Computed values

According to r2SCAN+rVV10, monoclinic Bi₄MnSe₇ (Cm, No. 8) has a site-averaged Mn spin moment (incl. induced contributions) of 5 Bohr magnetons. At the r2SCAN+U level, Ba3ZrV2O9 (C2) shows a site-averaged V spin moment (incl. induced contributions) of 1 Bohr magnetons. According to r²SCAN, trigonal Ti₂N (dititanium nitride) (P3̄m1, No. 164) has a site-averaged Ti spin moment (incl. induced contributions) of 0.21 Bohr magnetons. According to r²SCAN, orthorhombic RbLuMnSe₃ (Cmcm, No. 63) has a site-averaged Mn spin moment (incl. induced contributions) of 4.89 Bohr magnetons. At the r2SCAN+U level, monoclinic Na₃GaCr₂O₆ (C2/m, No. 12) shows a site-averaged Cr spin moment (incl. induced contributions) of 3 Bohr magnetons. According to r²SCAN, orthorhombic Mg₂GaCrN₄ (Pmn2₁, No. 31) has a site-averaged Cr spin moment (incl. induced contributions) of 1 Bohr magnetons. At the r²SCAN level, LaFe2GeSi (I4mm) shows a site-averaged Fe spin moment (incl. induced contributions) of 2.61 Bohr magnetons. According to r²SCAN, monoclinic CoPd₂Te₄ (C2/m, No. 12) has a site-averaged Co spin moment (incl. induced contributions) of 1.37 Bohr magnetons.